First-principles data

- Zr2N2Se (space group P63/mmc), +1% biaxial strain in the (0001) plane: DFT (r2SCAN) strain energy 3.102 meV atom⁻¹, mean in-plane stress (negative in compression) 3.164 GPa
- Mg2CdHg4S7 (space group R3m): hybrid DFT (HSE06) lattice parameter a 4.139 Å, c-axis length 70.62 Å, mass density 5.649 g/cc, mean nearest-neighbour (NN) spacing 2.513 Å, minimum distance from Cd to its nearest neighbors 2.541 Å, largest Cd–ligand distance in the first coordination shell 2.555 Å
- Ba2La4SO7 (space group R3m), +4.5% biaxial strain in the (0001) plane: BLYP strain energy 35.17 meV atom⁻¹, mean in-plane stress (negative in compression) 5.362 GPa
- Ag3SO4F (space group P-43m), at 4 GPa: DFT-PBEsol (remark: without LO-TO splitting) highest Γ-point phonon frequency 1040 cm-1
- Ag2ZnCl4 (space group I-42m): HISS+SOC electron band mass 0.41 m_e
- La3AgN3 (space group P4/mmm): PET-OMat-S (machine-learned potential) ΔH_f -1.1 eV atom⁻¹
- IrPd2NiGe2 (space group P-4m2): DFT-PBEsol ρλ figure of merit for basal-plane transport 14.17 10⁻¹⁶ Ω m², bulk resistivity × MFP, c direction 20.86 10⁻¹⁶ Ω m², VRH Poisson's ratio 0.381, longitudinal acoustic velocity (polycrystalline average) 4.687 km s⁻¹, transverse sound velocity v_t of the polycrystalline aggregate 2.055 km s⁻¹, elastic Debye temperature θ_D 284.9 K
- BaSrAlTaO6 (space group F-43m): vdW-DF-C09 volume 12 Å³/atom
- CdIn2SiN4 (space group I-42m), at 5 GPa: DSH theoretical band-gap energy 1.9 eV
- Mg2ScSn (space group P4/mmm), at 6 GPa: WC theoretical band-gap energy 0.0 eV
- Ba2Pd (space group I4/mmm): MACE-MPA-0 (machine-learned potential) (remark: without LO-TO splitting) highest Γ-point phonon frequency 98 cm-1
- TiZn2 (space group P-3m1), on the lattice of ScZn2: hybrid DFT (HSE06) theoretical band-gap energy 0.0 eV